First-principles data

formula, symmetry, system, method, remark, net spin magnetisation per cell [μ_B], maximum local spin moment [μ_B]
K2GeAs2, "C2/c, #15", "Sn-for-As substitution, 1 out of 12", DFT-r2SCAN, -, 1, 0.177
zircon-type scandium phosphate, "I41/amd, #141", "Ge-for-P substitution, 1 out of 6", DFT-PBEsol, "doubtful: the moment doesn't fit the electron count, so bands are partly filled on this k-mesh", 0.766, 0.067